Calculated properties

Crystal  Symmetry  Case  Functional  Remark  Result
CdNa4P2  R-3m  (10-14) facet, terminated by Na (out of NaP), with P (out of NaP) and Na beneath, from the bulk band edges  hybrid DFT (HSE06)  -  ionisation energy 3.42 eV
LaRh0.25Ti0.75O3  Pnma  random alloy  r2SCAN+U  -  mixing energy per atom (ΔE_mix) -19.9 meV/atom; alloy interaction parameter -0.529 eV per shared site; total spin moment per atom 0.00 μB per atom; ρ_calc 6.47 g cm⁻³; (V − V_Vegard)/V_Vegard 1.4 %
calcium selenogallate (CaGa2Se4)  Fddd  point defect Li_Ca, 16g site at (0.12, 0.12, 0.37), under growth conditions most favorable to the defect  r2SCAN with HSE06 band edges  further charges may be stable  formation energy in the 0 charge state with the Fermi level at the valence band maximum 1.34 eV; formation energy in the -1 charge state with the Fermi level at the valence band maximum 1.77 eV
TiSn4O10  P-1  (012) surface, ending in 5 O over 5 Sn, from the bulk band edges  hybrid DFT (HSE06)  -  ionisation energy 9.25 eV
Bi2MgNi2Zr  I-42d  (001) facet, terminated by 2 Ni, with MgZrBi2 beneath  DFT (r2SCAN)  -  vacuum work function 3.63 eV
La2Pd2O5  P42/m  Pd on La's site  hybrid DFT (HSE06)  further charges may be stable  transition level ε(0/-1) measured from the VBM 0.65 eV; transition level ε(0/-1) measured down from the CBM 2.22 eV
BGeLiO4  I-4  point defect F_O  r2SCAN with HSE06 band edges  further charges may be stable  300 K emission peak width (FWHM) for capture of a VBM hole by the -1 charge state 0.83 eV
Al11NO15  P1  point defect V_N (q = 0), in the nitrogen-rich limit  DFT (r2SCAN)  -  defect formation energy (no ionic relaxation) 6.80 eV; Δμ_tot 1 μ_B
CuPt-ordered InAs0.5P0.5  -  point defect H_i, under the most favorable growth conditions for the defect  r2SCAN+rVV10 with HSE06 band edges  -  formation energy ΔEf with the Fermi level at the center of the bandgap 1.45 eV
CaTiSiO5  C2/c  (100) surface, ending in O over O and CaTiSiO, from the bulk band edges  DFT (r2SCAN)  -  ionisation energy 7.38 eV
scheelite-type barium tungsten oxide  -  point defect Sm_Ba  r2SCAN with HSE06 band edges  further charges may be stable  ZPL energy for hole capture by the 0 charge state 4.86 eV; relaxation energy for hole capture in charge state 0 1.20 eV; avg. phonon energy (h⁺ capture at q = 0) 73 meV; Huang–Rhys factor (lower bound) for hole capture in the 0 charge state 16.6; classical hole capture barrier (q = 0) 2.78 eV; peak emission energy Eem for hole capture at charge 0 (if radiative) 3.66 eV
BiO11Sr2V3  P-1  point defect F_O, 2i Wyckoff site with reduced coordinates (0.08, 0.26, 0.97)  r2SCAN with HSE06 band edges  -  ZPL energy for hole capture by the 0 charge state 2.88 eV; relaxation energy for hole capture in charge state 0 1.25 eV; avg. phonon energy (h⁺ capture at q = 0) 65 meV; Huang–Rhys factor (lower bound) for hole capture in the 0 charge state 19.3; classical hole capture barrier (q = 0) 0.53 eV; peak emission energy Eem for hole capture at charge 0 (if radiative) 1.63 eV
Ca2Fe9O13  C2/m  -  DFT (r2SCAN)  -  volume per atom 10.4 Å³/atom
luzonite-type In0.25Ga0.75As  -  point defect V_In  r2SCAN+rVV10 with HSE06 band edges  further charges may be stable  unpaired electron number in the q = +1 state 0.00; unpaired electron number in the q = -1 state 2; unpaired electron number in the q = -2 state 1; unpaired electron number in the q = -3 state 0.00
Co4Pt5  I4/mmm  dilute Ni solute  DFT (r2SCAN)  it replaces Co; with a chemical potential of -0.1 eV for the replaced atom  solution enthalpy referenced to the pure solute element -0.21 eV
ThCr2Si2-type Ir2LaSi2  -  (101) facet, Si-terminated, with Ir beneath  DFT (r2SCAN)  -  surface energy γ 1.71 J/m2
AuCaPt4  F-43m  (110) facet, terminated by a half-occupied layer of Pt, with CaPt2Au beneath  DFT (r2SCAN)  -  surface energy γ 1.45 J/m2
rhombohedral LaOF  R-3m  O vacancy, in the growth that favours it most  r2SCAN with HSE06 band edges  further charges may be stable  formation energy in the +2 charge state with the Fermi level at the valence band maximum -7.28 eV; formation energy in the +1 charge state with the Fermi level at the valence band maximum -3.78 eV; formation energy in the 0 charge state with the Fermi level at the valence band maximum 0.84 eV
CaCl2-type platinic oxide  -  -  r2SCAN with HSE06 band edges  -  p-type limit of EF − EV -1.00 eV; n-type doping limit below the CBM -0.68 eV
ordered Mg0.5Cd0.5Te0.25Se0.75  C2  point defect V_Cd  r2SCAN+rVV10 with HSE06 band edges  -  transition level ε(-1/-2) measured from the VBM 1.59 eV; transition level ε(-1/-2) measured down from the CBM 0.79 eV
AsPSnZn  I212121  point defect As_P, under the most favorable growth conditions for the defect  r2SCAN with HSE06 band edges  -  formation energy in the 0 charge state with the Fermi level at the valence band maximum 0.03 eV
Au2BaO8Sr4  I4/mmm  -  r2SCAN with HSE06 band edges  -  p-type limit of EF − EV 0.29 eV; n-type doping limit below the CBM 0.94 eV
Ag2CuF7Fe  C2/c  (11-1) facet, F-terminated, with F and F beneath, from the bulk band edges  hybrid DFT (HSE06)  -  electron affinity χ 5.29 eV
Ca4O9Ta2  P21/c  point defect N_O, on the 4e position, fractional coordinates 0.48, 0.21, 0.22  r2SCAN with HSE06 band edges  further charges may be stable  transition level ε(0/-1) measured from the VBM 2.21 eV; transition level ε(0/-1) measured down from the CBM 3.37 eV
Sr3AlP3  Cmce  C on P's site, site 8f at 0 0.21 0.4  r2SCAN+rVV10 with HSE06 band edges  -  unpaired electron number in the q = +2 state 1; unpaired electron number in the q = +1 state 0.00; unpaired electron number in the q = 0 state 1; unpaired electron number in the q = -1 state 0.00
Bi3PS3  P21/m  (001) facet, Bi-terminated, with 2 S beneath  r2SCAN+rVV10  -  surface energy γ 0.29 J/m2
AuBr5Rb  C2/c  -  r2SCAN+rVV10  -  calculated band gap with SOC 0.00 eV
hafnium(IV) oxide (HfO2)  -  diffusion of interstitial K, polar orthorhombic, +1 charge state  DFT (r2SCAN)  this method missed its lab check  [1 0 0] migration barrier 1.64 eV
AcAgCaTe3  P21/m  point defect V_Ag  DD-RSH-CAM  further charges may be stable  transition level ε(0/-1) measured from the VBM 0.06 eV; transition level ε(0/-1) measured down from the CBM 1.63 eV
CsEuS2  R-3m  (0001) surface, ending in half a plane of Cs over S  r2SCAN+rVV10  -  outward relaxation of surface Cs atoms relative to the slab center -0.32 Å
calcium metaborate (CaB2O4)  Pbcn  (001) facet, O-terminated, with B beneath, from the bulk band edges  DFT (r2SCAN)  -  ionisation energy 6.49 eV
Pt2SnS6  C2/m  Pt vacancy  r2SCAN+rVV10 with HSE06 band edges  -  transition level ε(+2/+1) measured from the VBM 0.31 eV; transition level ε(+2/+1) measured down from the CBM 1.62 eV; transition level ε(+1/0) measured from the VBM 0.85 eV; transition level ε(+1/0) measured down from the CBM 1.08 eV; transition level ε(0/-1) measured from the VBM 1.35 eV; transition level ε(0/-1) measured down from the CBM 0.58 eV